DFT results

crystal, symmetry, case, method, remark, result
KCrO2, #12, "tin replacing chromium (Sn(Cr)), 1 in every 8 substituted", LAK, "doubtful: the run may have ended in a false, metastable or unconverged electronic or spin state", total magnetic moment per cell 2 μ_B
VNbO4, #88, "(0 0 1) face, d_slab = 10.1 Å", HSE06 hybrid DFT, -, valence band maximum below the vacuum level 6.09 eV
β-Ge3N4, P63/m, -, DD-RSH-CAM, -, computed max. energy gap near EF 4.586 eV; computed gap between the highest occupied and lowest unoccupied levels 4.586 eV
PtAgF6, R-3, "neutral F vacancy, 32-atom cell", r2SCAN meta-GGA, -, mean outward displacement of first-shell atoms from the defect site -0.082 Å; maximum atomic displacement in the host lattice 0.189 Å
LaPdGe2Si, #107, "(1 0 0) face, d_slab = 11.1 Å", DFT (PBEsol), -, γ_surf 1.05 J m-2
alpha-Cu3V2O8, P-1, -, DFT (PBEsol), -, DOS within ~0.4 eV of EF 0.319 states/eV per atom
Cs2SnPbSe6, P1, -, HSE06 hybrid DFT, doubtful: it relaxed to a cell whose proportions differ from the given one's by over 8%, CsSnSe3–CsPbSe3 mixing energy (P-1 endmembers as reference) 24.12 meV/atom
osbornite (TiN), -, -, optB88-vdW, -, DOS within ~0.4 eV of EF 0.422 states/eV per atom
La4Zn3Bi8, #42, "neutral lanthanum on the zinc site (La(Zn)) (site 1 of 2), 30-atom supercell", DFT (PBEsol), -, mean outward displacement of first-shell atoms from the defect site 0.220 Å; maximum atomic displacement in the host lattice 0.241 Å
Zr3GeN, #63, "scandium replacing zirconium (Sc(Zr)) (14-fold site), 1 in every 18 substituted", r2SCAN meta-GGA, -, substitution energy 0.14 eV
TaRhCu2, #119, -, r2SCAN+SOC, -, DOS within ~0.4 eV of EF 0.553 states/eV per atom
La3NiAlS7, #173, -, DFT (PBEsol), not the ground state, largest local magnetic moment (spin contribution) 1.192 μ_B
CsBr, -, "(10-10) film, about 13 Å thick, with Tl for the outermost Cs", HSE06 hybrid DFT, -, computed band gap 4.34 eV
Rh4Co5, #139, -, MACE-MPA-0 (machine-learned potential), -, Hill shear modulus 109.4 GPa; Young's modulus (Voigt–Reuss–Hill average) 280.7 GPa; second-order elastic constant C11 384.4 GPa; second-order elastic constant C12 95.48 GPa; second-order elastic constant C13 164.1 GPa; second-order elastic constant C33 318.9 GPa
SrCa2Ir, #63, -, PET-MAD-S 1.6 (machine-learned potential), -, incompressibility 27 GPa
Ba3Sc2Bi4, C2/m, "(010) surface, 9.9 Å film", HISS, -, valence band maximum below the vacuum level 3.77 eV